Simulation summary

compound  space group  theory  real part ε_1 of the complex permittivity for 633 nm light
Co5Ga4Ge  P4/mmm  DFT-r2SCAN  2.2